Simulation summary

WAl3 [Pmm2], neutral W-on-Al antisite (site 1 of 3), 32-atom cell
functional: r2SCAN+SOC
electronic density of states near the Fermi level (within about 0.4 eV): 0.361 states/eV per atom

aluminum diboride [#191], Ir atom occupying an Al lattice site, substitution level 1/24
functional: PBEsol
electronic density of states near the Fermi level (within about 0.4 eV): 0.140 states/eV per atom

CaLaBi6 [#123]
functional: PBEsol
electronic density of states near the Fermi level (within about 0.4 eV): 0.568 states/eV per atom

Ga5As3Te3 [#25]
functional: r2SCAN
electronic density of states near the Fermi level (within about 0.4 eV): 0.041 states/eV per atom

SrCa3Rh [#166], Zr atom occupying a Ca lattice site, substitution level 1/21
functional: rev-vdW-DF2
electronic density of states near the Fermi level (within about 0.4 eV): 0.741 states/eV per atom

LaCoGe3 [#107]
functional: HSEsol
electronic density of states near the Fermi level (within about 0.4 eV): 0.273 states/eV per atom

Y2Pt3AlGe4 [#115], In atom occupying a Ge lattice site (site 3 of 3), substitution level 1/16
functional: HSE06
remark: doubtful
electronic density of states near the Fermi level (within about 0.4 eV): 0.246 states/eV per atom

B2 IrAl [#221], Li atom occupying an Ir lattice site, substitution level 1/16
functional: BEEF-vdW
electronic density of states near the Fermi level (within about 0.4 eV): 0.204 states/eV per atom

MgAg12Sn3 [P4/mmm]
functional: revTPSS
electronic density of states near the Fermi level (within about 0.4 eV): 0.310 states/eV per atom

Ti5Cu3 [#123]
functional: r2SCAN
electronic density of states near the Fermi level (within about 0.4 eV): 0.848 states/eV per atom

Sr4PtPd5P6 [#71], neutral Sr self-interstitial, calculated in a cell of 32 atoms
functional: PBEsol
electronic density of states near the Fermi level (within about 0.4 eV): 0.350 states/eV per atom

Hf4NbC4N [R-3m], Zr substituting for Hf (next to 6 C), 1 in 16
functional: r2SCAN
electronic density of states near the Fermi level (within about 0.4 eV): 0.215 states/eV per atom

Zr6RuIn [#148], neutral missing In atom, calculated in a cell of 32 atoms
functional: PBEsol
electronic density of states near the Fermi level (within about 0.4 eV): 1.049 states/eV per atom

NbTi3O8 [#25], N atom occupying an O lattice site (site 2 of 6), substitution level 1/16
functional: HSE12s
electronic density of states near the Fermi level (within about 0.4 eV): 0.111 states/eV per atom

SrMg2Cu2Sn2 [#166]
functional: PBEsol
electronic density of states near the Fermi level (within about 0.4 eV): 0.240 states/eV per atom

CaZn2 [#194], neutral missing Zn atom (12-fold site), calculated in a cell of 36 atoms
functional: r2SCAN+D3(BJ)
electronic density of states near the Fermi level (within about 0.4 eV): 0.429 states/eV per atom

ordered Zr0.75Ti0.25Se0.25Te1.75 [#156], neutral Ti-on-Te antisite defect (site 2 of 7), calculated in a cell of 36 atoms
functional: HSE06+D3(BJ)
electronic density of states near the Fermi level (within about 0.4 eV): 0.427 states/eV per atom

ScFeGa3 [#221], Si atom occupying a Ga lattice site (10-fold site), substitution level 1/18
functional: r2SCAN
electronic density of states near the Fermi level (within about 0.4 eV): 0.456 states/eV per atom
DOS spin polarization near E_F: -19.98 %
total spin magnetic moment of the cell: 6.258 Bohr magnetons
largest atomic spin magnetic moment: 1.391 Bohr magnetons

Ti2Pt2S3Se5 [Pm], Cl substituting for S (site 3 of 3), 16.7% Cl
functional: mBEEF
electronic density of states near the Fermi level (within about 0.4 eV): 0.362 states/eV per atom

HfTiGe [#69]
functional: PBEsol
electronic density of states near the Fermi level (within about 0.4 eV): 0.855 states/eV per atom

Ba3Au9Sn2 [#12], neutral missing Sn atom, calculated in a cell of 28 atoms
functional: HSE06
electronic density of states near the Fermi level (within about 0.4 eV): 0.320 states/eV per atom

W3GaAl3Ge2 [#5], Zn atom occupying an Al lattice site (next to 3 Ga, 2 Ge and 5 W), substitution level 1/9
functional: r2SCAN
electronic density of states near the Fermi level (within about 0.4 eV): 0.289 states/eV per atom

ordered YZn2Ga0.5Al1.5 [#115], neutral Y self-interstitial, calculated in a cell of 30 atoms
functional: HSE06
electronic density of states near the Fermi level (within about 0.4 eV): 0.258 states/eV per atom

Mg2MoPd9 [P4/mmm], neutral Mo vacancy, 48-atom cell
functional: PBEsol
electronic density of states near the Fermi level (within about 0.4 eV): 0.855 states/eV per atom